First-principles data

## Fe₂Ta [Fd3̄m], cell parameters taken from ZrFe₂
r²SCAN results
magnetic moment per atom: 1.5 μB per atom

## Ba₂O₆RuV [P4/mmm], applied [100]–[001] shear of +2.4%
PBE results
remark: doubtful
magnetic moment per atom: 0.1 μB per atom

## Fe₅O₈Zn [F4̄3m], +2.4% strain along the [110] axis, no transverse cell relaxation
PBE results
magnetic moment per atom: 1.0 μB per atom
experiment: unstrained Zn0.5Fe2.5O4 (alloy, spinel, Fd-3m): saturation moment per atom = 0.829 μB

## AgNi [R3̄m]
LDA results
magnetic moment per atom: 0.0 μB per atom